Calculations on CaNi2Cu4 (space group I4/mmm) with r²SCAN-L yield a mean density of states in a window of roughly ±0.4 eV centred on E_F of 0.652 states/eV per atom. With r²SCAN+D3(BJ), we obtain for neutral antisite Zr on the W sublattice in ordered ZrW₀.₅Mo₀.₅C₂ (space group P2/m) (32-atom supercell) a mean density of states in a window of roughly ±0.4 eV centred on E_F of 0.310 states/eV per atom. Calculations on Hf4SnC2Bi (space group P-6m2) with HSE06 (remark: doubtful) yield a mean density of states in a window of roughly ±0.4 eV centred on E_F of 0.320 states/eV per atom. With HSE06, we obtain for a neutral P self-interstitial in Zr₃Pd₄P₄ (space group Immm) (33-atom supercell) (remark: doubtful: the cell, or its vacuum, may be too small for this result) a mean density of states in a window of roughly ±0.4 eV centred on E_F of 0.281 states/eV per atom. With SOGGA11, we obtain for BaTi₄O₆ (space group P4/mmm) a mean density of states in a window of roughly ±0.4 eV centred on E_F of 0.451 states/eV per atom. With v2-sregTM, we obtain for eta2-AlCu (space group C2/m) (remark: doubtful) a mean density of states in a window of roughly ±0.4 eV centred on E_F of 0.196 states/eV per atom. Calculations on Sc₄PdGa₃ (space group Pmm2) with optB88-vdW yield a mean density of states in a window of roughly ±0.4 eV centred on E_F of 0.808 states/eV per atom. With mBEEF, we obtain for Ru2Al11Pb (space group P1) (far pair) (remark: doubtful: the average over energy may be far from the value at the Fermi level itself, and can even change the other way) a mean density of states in a window of roughly ±0.4 eV centred on E_F of 0.295 states/eV per atom. Calculations on a Ba-for-Ca substitution (14-fold site) in Ca₂PdAu₃In₂ (space group P3m1) (on 1 of 8 sublattice sites) with r2SCAN yield a mean density of states in a window of roughly ±0.4 eV centred on E_F of 0.412 states/eV per atom. With LAK, we obtain for the neutral Sn vacancy in half-Heusler MgPtSn (24-atom supercell) (remark: doubtful) a mean density of states in a window of roughly ±0.4 eV centred on E_F of 0.453 states/eV per atom. With AM05, we obtain for a Zr-for-Sc substitution (next to 3 Al, 4 Cu, 1 Ir and 6 Sc) in Sc₄IrCu₂Al (space group R3̄m) (on 1 of 16 sublattice sites) a mean density of states in a window of roughly ±0.4 eV centred on E_F of 0.642 states/eV per atom. Calculations on neutral antisite Bi on the As sublattice in Y₃As₂Bi (space group P3̄m1) (24-atom supercell) with OFR2 yield a mean density of states in a window of roughly ±0.4 eV centred on E_F of 0.178 states/eV per atom. Calculations on a Li-for-Ni substitution (site 3 of 4) in Ti₂Co₃Ni₄Al₅ (space group P4mm) (12.5% Li doping) with vdW-DF yield a mean density of states in a window of roughly ±0.4 eV centred on E_F of 0.675 states/eV per atom. Calculations on the neutral Pt vacancy in YPtSi (space group Pnma) (24-atom supercell) with r2SCAN yield a mean density of states in a window of roughly ±0.4 eV centred on E_F of 0.397 states/eV per atom. With r²SCAN+D3(BJ), we obtain for a Cu-for-Ru substitution in Sc₄Ru₂PdGa (space group R3̄m) (on 1 of 8 sublattice sites) a mean density of states in a window of roughly ±0.4 eV centred on E_F of 0.476 states/eV per atom. Calculations on the neutral Y vacancy (next to 1 Bi, 2 P and 3 Te) in Y₆BiP₂Te₃ (space group P1̄) (36-atom supercell) with PBEsol (remark: doubtful: the average over energy may be far from the value at the Fermi level itself, and can even change the other way) yield a mean density of states in a window of roughly ±0.4 eV centred on E_F of 0.315 states/eV per atom. With r2SCAN, we obtain for a Ta-for-Ti substitution in Heusler TiCo₂Al (space group Fm3̄m) (on 1 of 8 sublattice sites) a mean density of states in a window of roughly ±0.4 eV centred on E_F of 0.338 states/eV per atom, a spin polarization near E_F of 87.17 %, a net spin magnetization integrated over the cell of 9 μ_B and a largest on-site spin moment of 0.877 μ_B. With HSE06, we obtain for Mg substituting for In in LaPdIn4Ga2 (space group P4/mmm) (1 in 16) a mean density of states in a window of roughly ±0.4 eV centred on E_F of 0.242 states/eV per atom. Calculations on ZrMoSe₄ (space group Cm) with rVV10 yield a mean density of states in a window of roughly ±0.4 eV centred on E_F of 0.388 states/eV per atom. Calculations on the neutral Mo vacancy (next to 2 Al, 4 Mo and 2 Ti) in TiMo₆Al (space group C2/m) (24-atom supercell) with PBEsol yield a mean density of states in a window of roughly ±0.4 eV centred on E_F of 0.771 states/eV per atom. Calculations on Mo6CoPt (space group P4/mmm) with PBEsol yield a mean density of states in a window of roughly ±0.4 eV centred on E_F of 1.009 states/eV per atom. With PBEsol+SOC, we obtain for MnIr₃ (space group P6₃/mmc) (remark: not the ground state) a mean density of states in a window of roughly ±0.4 eV centred on E_F of 1.060 states/eV per atom, a largest on-site spin moment of 2.279 μ_B and a maximum on-site orbital magnetic moment (absolute value) of 0.152 μ_B. With AM05, we obtain for TaNbPd12Zn2 (space group I4/mmm) a mean density of states in a window of roughly ±0.4 eV centred on E_F of 0.505 states/eV per atom. Calculations on Au₃Cu₅ (space group Cmmm) with r2SCAN yield a mean density of states in a window of roughly ±0.4 eV centred on E_F of 0.267 states/eV per atom.